Calculated properties

Within r²SCAN, Chevrel-phase YMo$_{6}$Se$_{8}$ is found to have a reflectivity at 450 nm of 43 %, a reflectivity at 550 nm of 44 %, a reflectivity at 633 nm of 44 % and a reflectivity at 650 nm of 44 %.